Computed values

HSE06 hybrid DFT predicts that a (112) slab of AgAuCl₄ (silver tetrachloroaurate) (space group C2/c) (top layer Cl, then Cl, from the bulk band edges) has an EA of 5.95 eV.
HSE06 hybrid DFT gives a (112̄0) slab of InAlAs₂ (space group R3m) (top layer InAlAs₂, then InAlAs₂, from the bulk band edges) an EA of 3.88 eV.